formula & symmetry & case & functional & remark & result \\
\hline
thallous oxide & - & isolated sheet, both in-plane lattice constants changed by +3% & PBE+SOC & - & strain energy per atom 7.969 meV atom⁻¹; average in-plane stress σ$_{2D}$ (+ tensile, − compressive) 1.038 N/m \\
Co$_4$CrTi & F$\bar{4}$3m, #216 & (001) biaxial strain, ε = -0.75% & MACE-MPA-0 (machine-learned potential) & - & strain energy per atom 1.109 meV atom⁻¹; ⟨σ$_∥$⟩ (tension positive) -1.954 GPa \\
ordered Sc$_{0.5}$In$_{0.5}$N & Pm, #6 & ε_[100] = -1.5%, uniaxial & PET-OMat-S (machine-learned potential) & - & strain energy per atom 2.466 meV atom⁻¹; longitudinal stress in uniaxial tension (+) or compression (−) -4.308 GPa \\
CdZn2S3 & P3m1 & -0.8% biaxial strain in the (0001) plane & Stillinger-Weber (force field) & - & strain energy per atom 1.256 meV atom⁻¹; ⟨σ$_∥$⟩ (tension positive) -1.154 GPa \\
zinc-blende indium(III) antimonide & - & (001) biaxial strain, ε = +2% & PBEsol & - & strain energy per atom 4.609 meV atom⁻¹; ⟨σ$_∥$⟩ (tension positive) 1.072 GPa \\
Cd2AsCl & R3m & +1.2% biaxial strain in the (0001) plane & PBEsol & - & strain energy per atom 2.063 meV atom⁻¹; ⟨σ$_∥$⟩ (tension positive) 1.038 GPa \\
PbSeSnTe & R3m, #160 & (0001) biaxial strain, ε = -3.6% & LDA & - & strain energy per atom 19.23 meV atom⁻¹; ⟨σ$_∥$⟩ (tension positive) -2.950 GPa \\
O$_6$Pb$_2$SnZr & R3m, #160 & ε_[0001] = -0.75%, uniaxial & CHGNet 0.3.0+D3(BJ) (machine-learned potential) & - & strain energy per atom 0.238 meV atom⁻¹; longitudinal stress in uniaxial tension (+) or compression (−) -0.719 GPa \\
ordered Ge$_{0.75}$Si$_{0.25}$ & P3m1, #156 & biaxially strained by -2.25% in the (0001) plane, cell otherwise fixed & PBEsol & doubtful & strain energy per atom 14.74 meV atom⁻¹ \\
rhombohedral germanium monotelluride & - & biaxially strained by +2% in the (0001) plane, cell otherwise fixed & LDA & - & strain energy per atom 7.910 meV atom⁻¹; ⟨σ$_∥$⟩ (tension positive) 2.427 GPa \\
MgZnO2 & R3m & +1.2% biaxial strain in the (0001) plane & rigid-ion Morse (force field) & - & strain energy per atom 2.457 meV atom⁻¹; ⟨σ$_∥$⟩ (tension positive) 2.730 GPa \\
IrMgO$_6$Sr$_2$ & Fm$\bar{3}$m, #225 & (001) biaxial strain, ε = -3.6% & PBE & not the ground state; doubtful & strain energy per atom 29.16 meV atom⁻¹ \\
FeMoNi$_2$P$_2$ & Amm2, #38 & (001) biaxial strain, ε = -1% & SevenNet-0 (machine-learned potential) & - & strain energy per atom 1.695 meV atom⁻¹; ⟨σ$_∥$⟩ (tension positive) -2.386 GPa \\
pyrochlore lanthanum dititanate & - & ε_[110] = +1.5%, uniaxial & PBEsol & - & strain energy per atom 2.068 meV atom⁻¹; longitudinal stress in uniaxial tension (+) or compression (−) 3.510 GPa \\
2H-barium manganite & P6$_3$/mmc, #194 & (0001) biaxial strain, ε = +0.75% & MACE-MPA-0 (machine-learned potential) & - & strain energy per atom 1.034 meV atom⁻¹; ⟨σ$_∥$⟩ (tension positive) 1.505 GPa \\
NbW3S2Se6 & Cm & +1.6% biaxial strain in the (001) plane & PBE+D3(BJ) & - & strain energy per atom 3.879 meV atom⁻¹; ⟨σ$_∥$⟩ (tension positive) 1.924 GPa \\